With r2SCAN+rVV10, we obtain for a vacuum-separated ZrO<sub>2</sub> (-111) slab containing 6 cation layers and constructed from the monoclinic structure (space group P21/c) (2×1 surface cell, unpassivated surfaces, 2 Al_Zr and 1 V_O per 89 Å² supercell, dopants in the first (outermost) cation layer) (remark: not checked against measurements) an average effective coordination number (ECN) of aluminum atoms of 4.8, an average length of the bonds formed by aluminum of 1.877 Å, an average q<sub>Bader</sub>(Al) of 2.50 e, a closest Al···Al contact distance of 3.56 Å, a minimum Al–oxygen vacancy separation of 2.30 Å and an average change in host bond vectors far from the dopant sites of 0.02 Å.
Calculations on a free-standing (111) film of 6 cation layers cut from monoclinic (P21/c) HfO2 (bare, doped with 1 Al for Hf and 1 interstitial H per 49 Å² cell, dopants in the middle layers) with r2SCAN+rVV10 (remark: not checked against measurements) yield an average effective coordination number (ECN) of aluminum atoms of 5.7, an average length of the bonds formed by aluminum of 1.945 Å, an average q<sub>Bader</sub>(Al) of 2.52 e, a shortest Al–H distance of 2.25 Å and an average change in host bond vectors far from the dopant sites of 0.04 Å.